formula; symmetry; system; functional; remark; result
Ru(0001) with 1 ML of H in fcc sites; -; "C atom (in CH3O; bonded to 3 H and O) of reacted HCHO (turned into CH3O (with H from the slab, on Ru)), coverage 0.99 per nm²"; RPBE ΔSCF on r²SCAN+rVV10 geometries; other products may be lower; core-level C 1s binding energy (from the Fermi level, calibrated to one measured line) 285.99 eV
hydroxylated (-111) surface of monoclinic HfO2 (2.3 terminal OH/nm², 2.3 bridging OH/nm², 2.3 H2O/nm²); -; "surface O atom (bonded to 4 Hf; 3.0 Å below the surface's top heavy atom; one of 6 alike)"; HSE06 ΔSCF on r²SCAN+rVV10 geometries; its lab check passed, but had no case like this; "core-level O 1s binding energy (from the vacuum level, calibrated to one measured line) 535.12 eV; core-level O 1s binding-energy shift (relative to the substrate's own line) 0.40 eV"
Ru_Al substitution at the Σ3 (112)[1-10] STGB in CsCl-type RuAl; -; 2.29 solute atoms per nm²; r²SCAN + Landauer transport; "this method missed its lab check on pure metals' clean boundaries; may not be converged"; "specific resistance added to the clean boundary's 0.479 fΩ m²; specific resistance 1.13 fΩ m²; mean electron reflection probability 60.8 %; Landauer conductance per area 0.5360 ×10¹⁵ S/m²"
amorphous multicomponent oxide with In, Ga and Zn cations in a mole ratio of 2:1:2; -; "O atom (bonded to 2 In, 1 Ga and 1 Zn; 2.58 Å from the defect) at an O vacancy holding two H (charge 0; as two H on metals; the missing O was bonded to 1 In, 1 Ga and 2 Zn; nearest metals Zn at 2.0 Å, Zn at 2.0 Å, Ga at 2.5 Å, In at 2.8 Å and Zn at 3.1 Å)"; HSE06 on r²SCAN geometries; "such values missed their lab check; a learned potential made the glass; includes a lasting rearrangement of the glass"; quadrupole coupling C_Q of ¹⁷O 2.84 MHz
[PtCl(H2O)3]+ + Cl- = [PtCl2(H2O)2] + H2O (aqueous); -; -; ωB97M-V/SMD//B3LYP-D4 with 12 explicit outer waters; "this method missed its lab check; the method's mean absolute error on like measurements is 1.8 log units"; "log10 of the binding constant at 25 °C 3.5; standard Gibbs energy of reaction at 25 °C -19.8 kJ/mol"
NaSnS2; R-3m; r2SCAN structure; r²SCAN with spin–orbit coupling + Boltzmann transport with a constant mean free path; "the same calculation in r2SCAN missed its lab check; the lattice has imaginary phonons at 295 K in one or more functionals; a component's sign depends on the scattering that is assumed; so anisotropic that a polycrystal's value can lie far from the mean"; "ordinary weak-field Hall coefficient at 295 K (negative if electron-like) (field along a) 0.453 ×10⁻¹⁰ m³/C; ordinary weak-field Hall coefficient at 295 K (negative if electron-like) (field along c) -3.88 ×10⁻¹⁰ m³/C; ordinary weak-field Hall coefficient at 295 K (negative if electron-like) (averaged over directions) -0.991 ×10⁻¹⁰ m³/C"
GaAs:Si (F-43m, N_Si = 8.1×10²⁰ cm⁻³, 3.7% of Ga sites); -; periodic array of neutral dopants, at the undoped r2SCAN lattice, no spin-orbit coupling; LAK on r²SCAN geometries; the same calculation in HSE06 missed its lab check; calculated change in the band gap (undoped host with as many electrons in jellium) -0.008 eV
HfO2 (polar orthorhombic Pca2₁) doped with In on 6.25% of the cation sublattice and charge-balanced by vacancies on 1.56% of O sites; -; (111) film at +2% biaxial strain, one quasi-random Hf30In2O63 cell, single domain, axis 1 the long one and 3 along the polarization as counted from fluorite; r2SCAN meta-GGA; not checked against measurements; "elastic constant C11 266 GPa; elastic constant C22 375 GPa; elastic constant C33 380 GPa; elastic constant C23 113 GPa; elastic constant C13 68 GPa; elastic constant C12 95 GPa"
gaseous Mo(CO)(PH3); -; name: carbonyl(phosphine)molybdenum; ωB97M-V//ωB97X-D3(BJ); "a ground state's spin is unsure; spin-contaminated; the neutral has a lower form"; change in the anion's energy on relaxing from the neutral's geometry (the anion is rearranged) -1.45 eV
amorphous In-Zn-O with In:Zn = 1:1; -; "O atom (bonded to 4 In; 3.01 Å from the defect) at an O vacancy holding one H (charge -1; as H on metal; the missing O was bonded to 3 In and 1 Zn; nearest metals In at 1.7 Å, In at 2.3 Å, In at 2.5 Å, In at 2.5 Å and Zn at 3.5 Å)"; HSE06 on r²SCAN geometries; "such values missed their lab check; a learned potential made the glass; it may ionize in a larger cell; metals trap two of the electrons, and in HSE06 such forms are almost never as stable as charge +1"; quadrupole coupling C_Q of ¹⁷O 1.79 MHz
regular Si-O bond near the boundary between an amorphous SiO2 layer and its amorphous InGaZnO4 underlayer (model 2); -; 2.1 Å into the amorphous SiO2 from interface 1, total charge 0, reaction: Si-O + a free H atom → Si• + H-O; r2SCAN meta-GGA; "one path at one site in one model; an end point may not be fully relaxed; not checked against measurements"; energy of the initial state relative to the neutral site alone and a free H atom -0.03 eV
gaseous Ru(cod)(CO)2; -; name: dicarbonyl(1,5-cyclooctadiene)ruthenium; ωB97M-V//ωB97X-D3(BJ); not checked against measurements; "vertical ionization energy 7.29 eV; adiabatic ionization energy 6.21 eV; vertical electron affinity 0.75 eV; adiabatic electron affinity 1.06 eV; anion vertical detachment energy 1.53 eV"
4H-SiC; P6_3mc, no. 186; silicon-site sodium (NaSi), on the 2a site with 4 C neighbours at a mean 1.88 Å; r2SCAN meta-GGA; this charge state isn't settled; Bader charge of the Na atom (defect charge +1) 0.80 e
low-density a-InGaZnO4 (ρ = 5.24 g/cm³); -; "In atom (bonded to 6 O; to 5 O without the defect; 2.72 Å from the defect) at interstitial H (charge +1; as a hydroxyl; nearest metals Zn at 2.4 Å, Zn at 2.5 Å, In at 2.7 Å, Ga at 3.5 Å and In at 3.6 Å)"; LAK on r²SCAN geometries; "such values missed their lab check, which had only other elements; a learned potential made the glass"; quadrupole coupling C_Q of ¹¹⁵In -237 MHz
SiO2 on (111)-oriented Si; -; mean line of the regular Si atoms inside the amorphous SiO2 in a stack; r²SCAN ΔSCF on HSE06 geometries; "one small model of the interface; the frozen core made Si's shifts 12% too large in test molecules; includes this model's interface dipole"; core-level Si 2p binding-energy shift (relative to the mean line inside the Si) 3.96 eV
the third transition state in the aqueous cleavage of the Si-Si bond of SiF2-Si on an edge of a ten-atom cage cut from silicon and capped with H, as on a (100) face (a cluster model of silicon) by water; -; "3 further explicit waters, in pure water, associative path; at this point: 2 H transfers"; B3LYP-D4/C-PCM; -; "Si-Si distance (bond to the leaving group) 4.100 Å; magnitude of the imaginary frequency 636 cm-1"